{"formula": "B11 TiAu", "sg": "P4/nmm", "case": "Zr substituting for Au, 25% Zr", "xc": "N12", "DOS within ~0.4 eV of EF [states/eV per atom]": 1.200}
{"formula": "Al10As3P5Sb2", "sg": "#6", "xc": "PBEsol", "calculated band gap [eV]": 0.00}